First-principles data

Formula  System  Theory  Remark  NQCC C_Q for Ga-71 [MHz]
amorphous InGaZnO4 generated with a cooling rate of 270 K/ps  Ga atom (bonded to 5 O at 1.87 to 2.21 Å), quenched sample no. 4, free of defects  LAK on r2SCAN geometries  such values missed their lab check; a learned potential made the glass  -24.4